r2SCAN+rVV10+SOC run on tetragonal TiAu₄ [I4/m], +2% biaxial strain parallel to (001), zero out-of-plane strain (remark: doubtful: the average over energy may be far from the value at the Fermi level itself, and can even change the other way) finished: electronic density of states near the Fermi level (within about 0.2 eV) = 0.601 states/eV per atom
DFT (LDA) run on orthorhombic Ta₂TiMoSi₄ [Pmm2] finished: electronic density of states near the Fermi level (within about 0.2 eV) = 0.422 states/eV per atom
DFT-PBEsol run on orthorhombic In₃Al₂N₄As [Imm2], +1.6% biaxial strain parallel to (001), zero out-of-plane strain finished: electronic density of states near the Fermi level (within about 0.2 eV) = 0.084 states/eV per atom, strain energy = 6.345 meV atom⁻¹, mean biaxial stress (tension positive) = 4.183 GPa
vdW-DF-cx run on orthorhombic AgIn₅ [Cmmm], +1.6% isotropic strain within the (100) plane finished: electronic density of states near the Fermi level (within about 0.2 eV) = 0.440 states/eV per atom
M06-SX run on tetragonal VCu [P4/mmm] finished: electronic density of states near the Fermi level (within about 0.2 eV) = 0.485 states/eV per atom, mean carrier speed at the Fermi energy = 7.301 10⁵ m/s
DFT-PBEsol run on tetragonal Au₅Zn₄Pb [P4/mmm] finished: electronic density of states near the Fermi level (within about 0.2 eV) = 0.271 states/eV per atom
DFT-HSE06 run on Co2NiCu [P21/m], -3% uniaxial strain along [100] (remark: doubtful: the cells may be in different spin or electronic states, so their differences needn't come from the stated change) finished: electronic density of states near the Fermi level (within about 0.2 eV) = 0.265 states/eV per atom, spin polarisation of the electronic states near the Fermi level = -28.33 %, largest on-site spin moment = 2.078 Bohr magnetons
GFN1-xTB (tight binding) run on rhombohedral Ge₄Si₃C [R3m], +3% biaxial strain parallel to (11-20), zero out-of-plane strain finished: electronic density of states near the Fermi level (within about 0.2 eV) = 0.126 states/eV per atom, strain energy = 21.01 meV atom⁻¹, mean biaxial stress (tension positive) = 4.630 GPa
mTASK run on tetragonal SrCaRu₂O₆ [P4/mmm], lattice fixed to that of SrCaSn₂O₆ finished: electronic density of states near the Fermi level (within about 0.2 eV) = 0.239 states/eV per atom, spin polarisation of the electronic states near the Fermi level = -37.86 %, largest on-site spin moment = 2.037 Bohr magnetons
DFT (LDA) run on orthorhombic Ta₂Al₃ [Cmcm], 10 GPa finished: electronic density of states near the Fermi level (within about 0.2 eV) = 0.554 states/eV per atom
vdW-DF-C09 run on tetragonal Ba₂IrCuO₆ [I4/m] (remark: doubtful: a missing or small moment may come from starting with too little spin, or none) finished: electronic density of states near the Fermi level (within about 0.2 eV) = 1.025 states/eV per atom, largest on-site spin moment = 0.002 Bohr magnetons
r2SCAN+rVV10 run on hexagonal Zr₃Mo₃Ge₂Si [P-62m] finished: electronic density of states near the Fermi level (within about 0.2 eV) = 1.019 states/eV per atom